AgBC4N4 (space group P-43m), +0.75% uniaxial strain along [111] | r2SCAN meta-GGA (remark: without LO-TO splitting) | highest phonon wavenumber at q = 0 (without LO–TO splitting) 2323 cm⁻¹
AlB2-type ZrB2 (space group P6/mmm), +1% biaxial strain in the (10-10) plane | vdW-DF-cx (remark: without LO-TO splitting) | highest phonon wavenumber at q = 0 (without LO–TO splitting) 782 cm⁻¹
BeZnSnPbP4 (space group I-4, no. 82) | PET-OMat-S (machine-learned potential) (remark: without LO-TO splitting) | highest phonon wavenumber at q = 0 (without LO–TO splitting) 551 cm⁻¹
HgZn3S4 (space group Cm), at 1 GPa | Stillinger-Weber (force field) (remark: without LO-TO splitting) | highest phonon wavenumber at q = 0 (without LO–TO splitting) 467 cm⁻¹
ordered Hf0.5Zr0.5Ni2B2 (space group Cmmm, no. 65), +1.2% shear deformation between [001] and [010] | r2SCAN meta-GGA (remark: without LO-TO splitting) | highest phonon wavenumber at q = 0 (without LO–TO splitting) 692 cm⁻¹
Pb5SSe3Te (space group R3m) | DFT (PBEsol) (remark: without LO-TO splitting) | highest phonon wavenumber at q = 0 (without LO–TO splitting) 200 cm⁻¹
Ba2Ga2TaNbO10 (space group P-1), +1.2% biaxial strain in the (001) plane | r2SCAN meta-GGA (remark: without LO-TO splitting) | highest phonon wavenumber at q = 0 (without LO–TO splitting) 879 cm⁻¹
Sr2RuGaN (space group P4/mmm) | DFT (PBEsol) (remark: without LO-TO splitting) | highest phonon wavenumber at q = 0 (without LO–TO splitting) 692 cm⁻¹